## V2PdN (R-3m)
PBEsol results
average DOS within approximately ±0.2 eV of the Fermi level: 0.804 states/eV per atom
average v<sub>F</sub>: 3.493 10⁵ m/s
arithmetic mean of the Voigt and Reuss shear moduli: 102.0 GPa
E<sub>Hill</sub>: 267.6 GPa
single-crystal elastic constant C11: 403.8 GPa
single-crystal elastic constant C12: 146.2 GPa

## cubic intermetallic Ta<sub>3</sub>In (Pm-3n), under an applied pressure of 6 GPa
HSE06 results
average DOS within approximately ±0.2 eV of the Fermi level: 1.164 states/eV per atom

## tetragonal intermetallic FeRh<sub>3</sub>Al<sub>2</sub> (P4/mmm)
HISS results
average DOS within approximately ±0.2 eV of the Fermi level: 0.167 states/eV per atom
spin polarization near the Fermi level: 8.57 %
highest spin moment of any atom: 3.779 μB

## 2H-tantalum ditelluride (P6<sub>3</sub>/mmc)
r2SCAN+rVV10 results
average DOS within approximately ±0.2 eV of the Fermi level: 0.849 states/eV per atom

## tetragonal yttrium rhodium nickel boride (YRh<sub>2</sub>NiB) (P4/mmm)
HSE06 results
average DOS within approximately ±0.2 eV of the Fermi level: 0.051 states/eV per atom
arithmetic mean of the Voigt and Reuss shear moduli: 86.78 GPa
E<sub>Hill</sub>: 225.6 GPa
single-crystal elastic constant C11: 351.7 GPa
single-crystal elastic constant C12: 125.7 GPa
single-crystal elastic constant C13: 106.6 GPa

## BaCu3 (R-3m), on the lattice of BaPt3
PBEsol results
average DOS within approximately ±0.2 eV of the Fermi level: 0.479 states/eV per atom
orientationally averaged unscreened plasma frequency: 4.309 eV
basal-plane Drude plasma energy ħω_p: 4.938 eV
ħω_p,c: 2.632 eV
direction-averaged ρλ: 17.09 10⁻¹⁶ Ω m²
ρ<sub>0λ</sub> within the basal plane: 13.67 10⁻¹⁶ Ω m²

## trigonal intermetallic PdAuIn<sub>2</sub> (P-3m1), +3% biaxial strain parallel to (0001)
TPSS results
average DOS within approximately ±0.2 eV of the Fermi level: 0.415 states/eV per atom
average v<sub>F</sub>: 9.512 10⁵ m/s

## cubic Sc<sub>6</sub>Al<sub>2</sub>CN (Fm-3m)
r2SCAN results
average DOS within approximately ±0.2 eV of the Fermi level: 0.316 states/eV per atom

## BaAu2GaGe (I-4m2), -0.75% biaxial strain in the (110) plane
r2SCAN+SOC results
average DOS within approximately ±0.2 eV of the Fermi level: 0.427 states/eV per atom
E<sub>strained</sub> − E<sub>unstrained</sub>: 0.567 meV atom⁻¹
mean in-plane stress σ<sub>∥</sub> (positive = tensile): -0.524 GPa

## monoclinic AuAsTe<sub>4</sub> (C2/m), uniaxial [100] strain of +0.75%
PBEsol results
average DOS within approximately ±0.2 eV of the Fermi level: 0.492 states/eV per atom
E<sub>strained</sub> − E<sub>unstrained</sub>: 0.177 meV atom⁻¹
applied uniaxial stress (σ > 0 for tension): 0.286 GPa

## rhombohedral vanadium gallium oxide (VGaO<sub>2</sub>) (R-3m)
WC results
average DOS within approximately ±0.2 eV of the Fermi level: 0.667 states/eV per atom
average v<sub>F</sub>: 2.897 10⁵ m/s

## Y2InAl (Amm2), on the lattice of Y2InSn
HSE06 results
average DOS within approximately ±0.2 eV of the Fermi level: 0.688 states/eV per atom

## tetragonal lithium copper bismuth sulfide (LiCu<sub>2</sub>BiS<sub>4</sub>) (I-42m)
MS1 results
average DOS within approximately ±0.2 eV of the Fermi level: 0.385 states/eV per atom

## rhombohedral ordered Sr<sub>0.5</sub>Ca<sub>0.5</sub>Br (R-3m), uniaxial [1-100] strain of +1.5%
r2SCAN results
average DOS within approximately ±0.2 eV of the Fermi level: 0.572 states/eV per atom
average v<sub>F</sub>: 3.134 10⁵ m/s
E<sub>strained</sub> − E<sub>unstrained</sub>: 0.457 meV atom⁻¹
applied uniaxial stress (σ > 0 for tension): 0.228 GPa

## orthorhombic intermetallic Ti<sub>2</sub>Mg (Cmcm), in the Ti<sub>2</sub>In lattice
r2SCAN+SOC results
average DOS within approximately ±0.2 eV of the Fermi level: 1.246 states/eV per atom

## orthorhombic intermetallic CuZnBi (Cmcm)
r2SCAN+rVV10 results
average DOS within approximately ±0.2 eV of the Fermi level: 0.261 states/eV per atom

## V2TaIr (P42/mmc)
LDA results
average DOS within approximately ±0.2 eV of the Fermi level: 0.741 states/eV per atom

## cubic intermetallic HfAuZn<sub>2</sub> (F-43m)
HSE06 results
average DOS within approximately ±0.2 eV of the Fermi level: 0.284 states/eV per atom
average v<sub>F</sub>: 8.373 10⁵ m/s

## cubic cadmium lanthanum oxide (CdLa<sub>3</sub>O) (Pm-3m), uniaxial [110] strain of +1%
HSE06 results
remark: doubtful
average DOS within approximately ±0.2 eV of the Fermi level: 0.541 states/eV per atom

## hexagonal titanium monoxide (P-6m2)
LDA results
average DOS within approximately ±0.2 eV of the Fermi level: 0.038 states/eV per atom

## tetragonal Cd<sub>2</sub>PbSSeTe (I4mm)
r2SCAN results
average DOS within approximately ±0.2 eV of the Fermi level: 0.185 states/eV per atom

## orthorhombic hafnium tantalum tungsten carbide (HfTaW<sub>2</sub>C<sub>4</sub>) (Cmmm)
r2SCAN+SOC results
average DOS within approximately ±0.2 eV of the Fermi level: 0.345 states/eV per atom

## rhombohedral In<sub>5</sub>N<sub>2</sub>P<sub>2</sub>As (R3m), +2.4% equibiaxial strain in (0001), other strain components zero
rev-vdW-DF2 results
average DOS within approximately ±0.2 eV of the Fermi level: 0.092 states/eV per atom

## cubic Hf<sub>4</sub>CN<sub>3</sub> (Pm-3m)
HSE06 results
average DOS within approximately ±0.2 eV of the Fermi level: 0.211 states/eV per atom

## MgCu5 (Cmmm)
LDA results
average DOS within approximately ±0.2 eV of the Fermi level: 0.301 states/eV per atom

## orthorhombic intermetallic TiNb<sub>2</sub>Mo<sub>3</sub> (Cmmm)
HSE06 results
average DOS within approximately ±0.2 eV of the Fermi level: 0.845 states/eV per atom

## TiMoReS6 (Cm), at 4.5 GPa
HISS results
average DOS within approximately ±0.2 eV of the Fermi level: 0.105 states/eV per atom

## tetragonal intermetallic Pt<sub>2</sub>CuGa (P4/mmm)
LDA results
average DOS within approximately ±0.2 eV of the Fermi level: 0.190 states/eV per atom
average v<sub>F</sub>: 5.251 10⁵ m/s

## tetragonal intermetallic TiCdGa<sub>2</sub> (P4/mmm)
LDA results
average DOS within approximately ±0.2 eV of the Fermi level: 0.347 states/eV per atom
average v<sub>F</sub>: 5.937 10⁵ m/s

## orthorhombic tantalum silicide (TaSi) (Pnma)
HSE06 results
average DOS within approximately ±0.2 eV of the Fermi level: 0.404 states/eV per atom

## CaF2-type PtGa<sub>2</sub>, uniaxial [001] strain of +1%
rVV10 results
average DOS within approximately ±0.2 eV of the Fermi level: 0.467 states/eV per atom
average v<sub>F</sub>: 8.709 10⁵ m/s
E<sub>strained</sub> − E<sub>unstrained</sub>: 0.150 meV atom⁻¹
applied uniaxial stress (σ > 0 for tension): 0.259 GPa

## tetragonal intermetallic CuTaAl<sub>6</sub> (P4/mmm)
PBEsol+SOC results
average DOS within approximately ±0.2 eV of the Fermi level: 0.524 states/eV per atom